monoclinic Ir₂Ru₃Mn [P2/m, No. 10]; DFT-r2SCAN (remark: doubtful: it includes the strain energy of another functional's geometry); formation energy 0.0 eV per atom